KRhO2 in R-3m
functional: DFT (LDA)
theoretical band gap: 1.2 eV

BaNbSbO₆ in Cm, #8
functional: r2SCAN+D3(BJ)
remark: doubtful
mean electron mass: 3.32 electron masses

ordered In₀.₅Al₀.₅Sb in P4̄m2, #115
functional: DD-RSH-CAM
theoretical smallest direct gap: 0.891 eV

Y2Sc6N in Fm-3m
functional: DFT-PBEsol
theoretical band gap: 0.0 eV

Fr₂AgBiBr₆ in Fm3̄m, #225
functional: DFT-r2SCAN
mean electronic relative permittivity: 4.530
long-wavelength refractive index (mean over directions): 2.128
birefringence (extraordinary less ordinary index): 0.000

ZrZnIn₂ in P4/mmm, #123, pressurized to 1.5 GPa
functional: LDA+SOC
density of states within about 0.2 eV of the Fermi level: 0.274 states/eV per atom
mean Fermi velocity: 8.084 10⁵ m/s

Ca₈SnGeP₂ in I4/mmm, #139
functional: DFT-HSE06
theoretical band gap: 0.0 eV

La₃YO in Pm3̄m, #221
functional: DFT-r2SCAN
density: 6.187 g/cm³
mean distance to the nearest neighbour: 2.811 Å
lattice constant a: 5.193 Å
mean distance from La to its 2 nearest neighbours: 2.596 Å
mean distance from Y to its 2 nearest neighbours: 3.672 Å

SnBiO₂Cl in I4mm, #107, with the lattice vectors of SnBiO₂Br
functional: DD-r2SCANH
theoretical band gap: 3.1 eV

NbIrRhPt in Pmmm
functional: DFT-r2SCAN
density of states within about 0.2 eV of the Fermi level: 0.596 states/eV per atom
mean Fermi velocity: 4.216 10⁵ m/s
Drude plasma energy (mean over directions): 4.953 eV
resistivity times mean free path, ρλ (mean over directions): 10.23 10⁻¹⁶ Ω m²

ordered Mg₀.₂Hg₀.₈Se in I4̄m2, #119
functional: DFT-PBEsol
energy of formation: -0.4 eV per atom

Hf₃Ti₆CN₂ in C2/m, #12
functional: r2SCAN+D3(BJ)-ATM+SOC
density of states within about 0.4 eV of the Fermi level: 0.592 states/eV per atom

Hf3TaO in Pm-3m, +4.5% uniaxial strain along [110]
functional: DFT-r2SCAN
density of states within about 0.2 eV of the Fermi level: 0.479 states/eV per atom
energy relative to the unstrained cell: 22.86 meV/atom
uniaxial stress, positive in tension: 9.214 GPa

AgCuAl₂S₄ in I4̄, #82
functional: PET-OMAD-S (machine-learned potential)
volume: 19 Å³ per atom

BeGaAlSe₄ in I4̄, #82, +1.6% biaxial strain parallel to (001)
functional: PET-OMAD-S (machine-learned potential)
remark: without LO-TO splitting
top optical phonon: 488 cm⁻¹

Ti₄CN₃ in Pmmm, #47, with the lattice vectors of Hf₄CN₃
functional: DFT-PBEsol
density of states within about 0.2 eV of the Fermi level: 0.507 states/eV per atom

FeRhCoSi in F4̄3m, #216, +2% [001] uniaxial strain
functional: DFT-HSE06
lowest optical phonon at the zone centre (negative if imaginary): 204.9 cm⁻¹

MoRh₂Zn in Pmmm, #47
functional: DFT-PBEsol
energy of formation: -0.2 eV per atom

Zr₂VAl₃ in R3̄m, #166, -1.2% [0001] uniaxial strain
functional: PBEsol+DMFT
largest lasting moment of a d shell in the paramagnet: 0.916 μB
largest instantaneous moment of a d shell: 2.140 μB
mass enhancement of the quasiparticles: 1.429

ZrSi3C4 in P-4m2
functional: DFT-PBEsol
mean electron mass: 0.49 electron masses

LaCu3Ge in Cm
functional: DFT-PBEsol
remark: without LO-TO splitting
top optical phonon: 230 cm⁻¹

VTa₃Nb₂C₆ in P3m1, #156
functional: AM05
density of states within about 0.4 eV of the Fermi level: 0.366 states/eV per atom

ordered MgS₀.₄Se₀.₆ in Imm2, #44
functional: DFT-r2SCAN
energy of formation: -1.5 eV per atom

KNiF₂Cl₂ in P4/mmm, #123
functional: PET-OMat-S (machine-learned potential)
elastic constant C44: 14.70 GPa
Poisson's ratio (Hill average): 0.272
longitudinal speed of sound in a polycrystal: 4.960 km/s
transverse speed of sound in a polycrystal: 2.774 km/s
elastic Debye temperature: 338.7 K

MgZnSi in F4̄3m, #216
functional: BEEF-vdW
remark: doubtful
energy of mixing from Mg2Si and Zn2Si in the Fm-3m structure: -12.53 meV/atom

Cu2YGaSe4 in I-42m
functional: DFT-r2SCAN
remark: without LO-TO splitting
top optical phonon: 247 cm⁻¹

Eu₂Co₄AsP₃ in Amm2, #38
functional: HSEsol
volume: 15 Å³ per atom

ZrV₃B₄ in Pmm2, #25
functional: DFT-r2SCAN
volume: 10 Å³ per atom

AlBAs2 in R3m, -1% biaxial strain in the (0001) plane
functional: PET-MAD-S 1.6+D3(BJ) (machine-learned potential)
volume: 18 Å³ per atom

Ba3SrPb2S8 in C2, on the lattice of Ba3SrSn2S8
functional: r2SCAN+SOC
theoretical band gap: 1.9 eV

Sr2Rh2GeSi in P4mm
functional: OFR2
remark: doubtful: it includes the strain energy of another functional's geometry
energy of formation: -0.8 eV per atom

W₂TiCr₃ in Amm2, #38
functional: MACE-MPA-0 (machine-learned potential)
energy of formation: 0.0 eV per atom